## K2BrCl [P4/mmm], 3 + 3 superlattice
DFT (PBEsol) results
relative permittivity εr (electronic contribution, averaged over directions): 2.500
directionally averaged long-wavelength refractive index: 1.581
Δn (ne − no): -0.003